Calculated properties

Formula  Theory  Remark  Amorphous limit of thermal conductivity (Cahill–Pohl) at 300 K [W/m·K]  Cahill-Pohl minimum thermal conductivity at high temperature [W/m·K]  P-wave velocity V$_{P}$ [km s⁻¹]  Shear wave speed [km s⁻¹]
amorphous Ge$_{5}$Sb$_{17}$Se$_{78}$ (at.%)  r2SCAN+rVV10  a learned potential made the glass; its conductivities tend to be high  0.23  0.24  2.03  1.07